First-principles data

compound  space group  functional  result
La2AlSi2  Cmcm  r²SCAN  formation energy per atom -0.74 eV atom⁻¹
monoclinic Na2BiO3  C2, #5  DD-r²SCANH with spin-orbit coupling  calculated bandgap 3.30 eV